Simulation summary

PBEsol ΔSCF on r²SCAN+rVV10 geometries predicts that a C atom (in C8H11O2Si; bonded to H and 2 C; one of 5 alike) of reacted SiPh(OMe)3 (split into C8H11O2Si (on O) and CH3O (on Si)) on dehydrated a-SiO2 (strained, exposed Si sites, 1.4 free OH nm⁻²) (surface coverage 0.69 nm⁻²) (remark: its lab check passed, but had no case like this; one small patch, and a learned potential made the glass; the surface is metastable, as it has a lower form; other products may be lower) has a BE(C 1s) relative to E_vac of the surface prior to adsorption (single-line experimental calibration) of 289.60 eV.

r²SCAN+rVV10//rev-vdW-DF2 gives the reaction BH3* → BH2* + H* on Ru(0001) precovered with 5.9 Cl per nm² (1.02 nm² cell) (remark: not checked against measurements) a reaction energy with each species adsorbed separately of -0.34 eV.

PBEsol (partly with r²SCAN force constants) + T-matrix and Boltzmann transport predicts that Al at the Si position in β-silicon carbide (1×10²⁰ cm⁻³ of defects in the -1 charge state, neglecting phonon-carrier scattering) (remark: the same calculation in r2SCAN missed its lab check on dopants that give free carriers; the defect's scattering is probably a little low) has a drop in κ_lat at T = 300 K of 14 % and an increase in inverse thermal conductivity at 300 K of 0.34 m K/kW.

scalar-relativistic PBE0 gives an isolated neutral P–Rb atom pair (lowest-energy state found, zero impact parameter, as a function of c.m. collision energy) (remark: not checked against measurements) a turning-point distance for a collision energy of 1 eV of 2.196 Å, a turning-point distance for a collision energy of 3 eV of 1.914 Å, a turning-point distance for a collision energy of 10 eV of 1.604 Å, a turning-point distance for a collision energy of 30 eV of 1.334 Å, a turning-point distance for a collision energy of 100 eV of 1.041 Å and a turning-point distance for a collision energy of 300 eV of 0.759 Å.

ωB97X-D3(BJ) gives gaseous GaH(NH3)⁺ (doublet, cation of: amminehydridogallium) a charge on the Ga atom from Hirshfeld population analysis (HPA) of 0.62 e, a Hirshfeld partial charge on the terminal hydrogen bound to the central gallium of -0.04 e, a sum of Hirshfeld atomic charges over the NH3 ligand of 0.42 e, a Hirshfeld atomic spin population of gallium of 0.74, a Hirshfeld ρs of the terminal H at the central Ga of 0.18 and an ammine ligand spin population (Hirshfeld) of 0.07.

ωB97M-V//ωB97X-D3(BJ) gives the gas-phase dissociative electron attachment e⁻ + Hf(NMe2)(OH)3 → Hf(NMe2)(OH)2⁻ + OH (remark: not checked against measurements) a 0 K thermochemical threshold energy of 5.32 eV.

ωB97M-V//ωB97X-D3(BJ) predicts that gaseous WO2(OH)(OtBu) (name: (tert-butoxo)(hydroxo)dioxotungsten) has an oxygen 2p content of the orbital vacated by vertical electron removal of 97 % and a r_rms of the orbital vacated on vertical ionisation of 1.7 Å.

RPBE ΔSCF on r²SCAN+rVV10 geometries predicts that a surface Cu atom (bonded to 9 Cu, and to S of the adsorbate; 0.1 Å above the adsorbate-free surface's top heavy atom; one of 4 alike) beside reacted Me2S2 (split into 2 × CH3S (on Cu)) on clean (111) surface of copper (surface coverage 1.14 nm⁻²) (remark: its lab check passed, but had no case like this; other products may be lower) has a Cu 2p3/2 core-level binding energy relative to EF (calibrated against one experimental peak) of 932.78 eV and a Cu 2p3/2 chemical shift referenced to the substrate's own Cu 2p3/2 line of -0.03 eV.

scalar-relativistic r²SCAN gives an isolated neutral Br–Nb atom pair (lowest unrestricted SCF solution located) an excess of α over β electrons at an interatomic distance of 2 Å of 4 and an excess of α over β electrons at an interatomic distance of 2.2 Å of 4.

r²SCAN+rVV10 predicts that an inhibitor layer of methoxytrimethylsilane (bound by SiMe3(OMe) → SiC4H11O* + ½ H2) on clean (100)-oriented TiN surface (supercell area 1.78 nm², surface density 0.6 molecules per nm²) (remark: its electronic state is in doubt; this layer may not form) has a ⟨d(C–Ti)⟩ for bonds to the surface of 2.20 Å, a ⟨d(O–Ti)⟩ for bonds to the surface of 2.23 Å, a mean qB of the largest adsorbed fragment of each molecule of -0.62 e and a dipole moment change per cell with respect to the uninhibited surface (positive end outward = positive) of 0.00 e Å.

PBEsol + harmonic transition-state theory on rescaled r²SCAN geometries and vibrations gives P migration by the interstitial mechanism in Al3Sc [Pm-3m] (under 1 bar each of PH3 and H2, as if the solution stayed dilute and no compound formed) (remark: not checked against measurements) a log₁₀[Φ/(atoms m⁻¹ s⁻¹)] at 100 °C of -22.9, a log₁₀[Φ/(atoms m⁻¹ s⁻¹)] at 400 °C of -2.3 and a log₁₀[Φ/(atoms m⁻¹ s⁻¹)] at 800 °C of 7.3.

HSE06 (relaxed in HSE06) gives oxygen vacancy (V_O) in a-In2O3 (Δμ = 0 relative to ½O2, EF = CBM, sample 4 with 180 atoms) (remark: a learned potential made the glass; not checked against measurements) a formation energy of the most favorable site in the +2 charge state of 1.12 eV.

HSE06 on r²SCAN geometries predicts that an O atom (neighbours Ga at 1.80 Å (which has 3 O), Zn at 1.94 Å (4 O), Zn at 1.96 Å (4 O); 3.21 Å from the defect) at an O vacancy (charge +1; the missing O was bonded to 1 In, 1 Ga and 2 Zn; nearest metals Zn at 1.8 Å, Ga at 1.9 Å, In at 2.2 Å, Zn at 2.4 Å and In at 3.4 Å) in amorphous In-Ga-Zn oxide (In:Ga:Zn = 1:1:2) (remark: not checked against measurements; a learned potential made the glass; it may ionize in a larger cell; this form is never the stable one in HSE06) has a one-third of the trace of the ¹⁷O hyperfine tensor of -25.3 MHz, a ¹⁷O hyperfine principal value (smallest in magnitude) of -12.1 MHz, a ¹⁷O hyperfine coupling Ayy (intermediate-magnitude principal value) of -12.3 MHz and a ¹⁷O hyperfine principal value (largest in magnitude) of -51.4 MHz.

RPBE//rev-vdW-DF2 gives the reaction CHCO* → CHC* + O* on Mo(110) an activation energy (Ea) relative to the adsorbed reactant state of 0.90 eV.

LAK on r²SCAN geometries gives an O atom (bonded to 1 In and 3 Zn; 2.82 Å from the defect) at interstitial H (charge -1; as H on metal; nearest metals In at 2.1 Å, In at 2.2 Å, In at 2.2 Å, In at 2.9 Å and Zn at 2.9 Å) in amorphous oxide with a metal composition of In:Ga:Zn = 5:1:6 (remark: such values missed their lab check; a learned potential made the glass; usually not the lowest form at this charge) a nuclear quadrupole coupling constant C_Q of ¹⁷O of -3.01 MHz.

r²SCAN+rVV10 predicts that EtOH adsorbed on aminated monoclinic HfO2(001), with 3.8 bridging NH2 and 3.8 bridging OH per nm² (coverage 0.95 per nm², intact) (remark: the surface is metastable, as it has a lower form) has an adsorbate net charge from Bader analysis of 0.01 e and a vacuum level shift upon adsorption of -0.59 eV.